Computed values

Calculations on GaAs (+2.4% biaxial strain in the (001) plane, other dimensions held) with Tersoff (force field) yield an energy relative to the unstrained structure of 13.16 meV per atom and a half-trace of the in-plane stress tensor (compression negative) of 3.684 GPa. With GGA-PBE, we obtain for KF [Fm-3m] (remark: doubtful) a harmonic mean of the directional hole effective masses of 2.975 m₀.